Calculated properties

Q: What does r2SCAN give for a nearest-neighbor Ge(Si)–Cl(i) pair in Si (charge +1, C1 symmetry, atom: the defect's Cl, with 2 Si as neighbours) (remark: may depend on the cell's size and k-points)?
A: The single-atom spring constant k_max along the stiffest direction with all other atoms clamped is 21.5 eV/Å², the on-site force constant along the intermediate principal axis (all other atoms fixed) is 6.82 eV/Å² and the minimum principal value of the onsite force-constant tensor Φii (all other atoms clamped) is 0.93 eV/Å².

Q: What does r²SCAN+rVV10 give for the reaction N-H* + Ru(cymene)(chd) → N-Ru(cymene)(chd·H)* (Ru(cymene)(chd) = (1,3-cyclohexadiene)(p-cymene)ruthenium) at a full inhibitor layer of acetylacetone (enol) (bound by Hacac + NH2* → C5H7O2* + NH3; 3.4 per nm²) on a-Si3N4 with 4.3 NH2/nm² and 4.3 NH/nm² (1.16 nm² cell) (remark: not checked against measurements; from a constrained structure, not a true saddle; its edge-sharing tetrahedra may be unusually reactive; one patch of a glass that a learned potential made; the slab has a lower form)?
A: The transition-state energy relative to the separated reactants is 5.13 eV, the transition-state energy relative to the adsorbed state is 5.95 eV and the ΔETS, inhibited minus uninhibited surface, each at its best site is 4.49 eV.

Task: estimate the PBEsol result for cubic antiperovskite La3AlN (r2SCAN structure) (remark: without dispersion, so weakly bound layers or chains may lie too far apart).
Answer: ballistic conductance per unit area across the (001) plane 0.366 ×10¹⁵ S/m², ballistic conductance per unit area across the (110) plane 0.387 ×10¹⁵ S/m² and ballistic conductance per unit area across the (111) plane 0.400 ×10¹⁵ S/m²

Q: What does r²SCAN+rVV10 on r²SCAN geometries give for cleavage fracture on (211) planes in CaF2 in Fm-3m (fluorite-type structure, cut between atomic planes 1.11 Å apart, with Ca and F outermost on both sides) (remark: not checked against measurements; may depend on the slab's thickness)?
A: The relaxed work of separation W_sep in the 1×1 surface cell (both surfaces combined) is 1.72 J/m2.

Task: estimate the DD-r²SCAN result for a Ti(i) center in monoclinic HfO2 in P2_1/c (net spin 1 μB at charge +3 and 0 μB at charge +2) (remark: the spin is unsure; a lower electronic state was found; such barriers missed their lab check, and real ones can be far lower).
Answer: Eb,n (classical, CC diagram, q = +3 before capture) 1.10 eV and Marcus barrier for conduction-band electron capture by the +3 charge state 0.88 eV

Q: What does binary-encounter-Bethe (BEB) theory on Hartree-Fock orbitals with an ωB97M-V threshold give for gaseous Rh(CO)2(NO) (name: dicarbonyl(nitrosyl)rhodium) (remark: not checked against measurements; Hartree-Fock's electronic state may differ from DFT's)?
A: The total electron ionization cross section at 70 eV is 12.5 Å², the total electron ionization cross section at 100 eV is 12.8 Å², the total electron ionization cross section at 200 eV is 11.1 Å², the total electron ionization cross section at 500 eV is 6.97 Å² and the total electron ionization cross section at 1000 eV is 4.35 Å².

Task: estimate the HSE06 result for a Cu(Ga) center in GaN (charge -1, spin 1/2, about Cs symmetry, nucleus: Ga with 4 N at 1.92 to 1.97 Å, 3.14 Å from the atom with the most spin) (remark: the isotropic part lacks core polarization).
Answer: ⁶⁹Ga principal hyperfine coupling constant (smallest in magnitude) -18.1 MHz, intermediate-magnitude principal value of the ⁶⁹Ga hyperfine tensor -19.8 MHz and largest-magnitude principal value of the ⁶⁹Ga hyperfine tensor -21.1 MHz

Q: What does DD-r²SCAN give for a nearest-neighbor V(O)–V(O) pair in ZnO (net spin 1 μB at charge +3 and 0 μB at charge +2) (remark: one charge is never the lowest (negative U); the pair isn't bound at some charges; such values missed their lab check)?
A: The lattice relaxation energy in charge state +3, starting from the relaxed structure of charge state +2 is 1.12 eV, the Huang-Rhys parameter for charge state +3, from the relaxed geometry of charge state +2 is 74, the effective phonon energy ħΩ in charge state +3, along the +3/+2 configuration coordinate is 13 meV, the lattice relaxation energy in charge state +2, starting from the relaxed structure of charge state +3 is 1.12 eV, the Huang-Rhys parameter for charge state +2, from the relaxed geometry of charge state +3 is 53 and the effective phonon energy ħΩ in charge state +2, along the +3/+2 configuration coordinate is 18 meV.